Calculated properties

formula & system & method & minimum Cl–Zn interatomic distance in charge state +1 [Å] & minimum Cl–Zn interatomic distance in charge state -1 [Å] \\
\hline
sphalerite ZnSe & interstitial chlorine & HSE06 & 2.30 & 2.41 \\